First-principles data

Calculations on a freestanding (101)-oriented tetragonal Hf₀.₅Zr₀.₅O₂ (P42/nmc) thin film with a thickness of 6 cation layers (Miller indices w.r.t. a = 3.6, b = 3.6, c = 5.2 Å, alternating Hf/Zr planes, clean, 1 V_O and 1 Ca_Hf per 45 Å², subsurface dopants (cation layer 2)) with r2SCAN+rVV10 (remark: not checked against measurements; the doped film is only metastable) yield a solution energy (taking up rock-salt CaO and giving off monoclinic HfO2) of -0.872 eV per Ca and a change on doping in the vacuum-level step (face near the dopants minus far face) of -0.91 eV. With r2SCAN on r2SCAN+rVV10 geometries, we obtain for a free-standing rutile (P42/mnm) TiO₂(110) slab with 6 cation layers ((2×1) surface supercell, unpassivated, 1 Ca_Ti + 1 V_O per 38 Å², dopants in the central layers) (remark: not checked against measurements) a solution energy (taking up rock-salt CaO and giving off rutile TiO2) of 1.498 eV per Ca and a magnitude of the change on doping in the vacuum-level step of 0.37 eV.